According to r2SCAN+rVV10, Cs₁₀LiBiCu₄Nb₄Te₂₀ (space group C2) has an atomic volume of 37.9 Å^3/atom.
According to r²SCAN, MgSi(BO3)2 (space group R-3) has an atomic volume of 8.2 Å^3/atom.
According to r2SCAN+rVV10, TlNdP2S7 (space group P21/c) has an atomic volume of 24.2 Å^3/atom.
According to r2SCAN+rVV10, CoZrSe (space group P4/nmm) has an atomic volume of 18.5 Å^3/atom.